We ran DFT (r2SCAN) on Mn at the Σ3 STGB (boundary plane (111), tilt axis [11̄0]) in bcc Mo (substituting for Mo, 2.91 solute atoms per nm²) and found that its shortest Mn-Mo contact is 2.36 angstrom, its Bader charge of the Mn solute is -0.19 e and its GB expansion along the plane normal, referenced to the clean GB is -0.15 angstrom.